{"compound": "Si4O5N2 on Si(001)", "system": "N atom (bonded to 4 Si at 1.78 to 1.89 Å; 1.9 Å from the defect's centre; 0.5 Å into the amorphous Si4O5N2 from the interface) at a Si dangling bond (backed by two N and one O) (charge +1; 1.4 Å into the amorphous Si4O5N2 from the interface) in a stack", "method": "HSE06 hybrid DFT", "remark": "one small model of the interface", "IAO partial charge on N in the ground state [e]": -1.07}
{"compound": "P-doped silica glass (PSG, atomic P/Si = 1/8, Si32P4O74 supercell)", "system": "reaction Si-O + NH3 → Si-NH2 + H-O of one molecule with one Si-O bond, one bond chosen as representative, 1.62 Å long, coordination 4 O at the attacked Si and 2 Si at the leaving O, angle at that O 131°", "method": "PBE0-D3(BJ) on r²SCAN+rVV10 geometries", "remark": "barely checked against measurements; the glass is a bond-switching model; probably about 0.2 eV too low, to judge by coupled cluster on molecules", "relative TS energy ΔETS (w.r.t. the gas-phase reactant and guest-free glass) [eV]": 1.64, "energy barrier relative to the most stable pre-reaction complex at the bond [eV]": 1.85}